Calculated properties

monoclinic PtPdIn(010) (space group No. 12), thickness t = 8.2 Å | MS0 (remark: doubtful: it includes the strain energy of another functional's geometry) | surface energy γ 1.50 J/m²
tetragonal Ag3SiTe4 (space group No. 121), I-for-Te substitution (I_Te), sublattice concentration 1/16 | OFR2 | D(E) averaged from about 0.4 eV below to about 0.4 eV above EF 0.468 states/eV per atom
hexagonal TmPtP (space group No. 187) | OFR2 | theoretical bandgap 0.00 eV
cubic Pd7Ag (space group No. 225) | r2SCAN | a 7.871 Å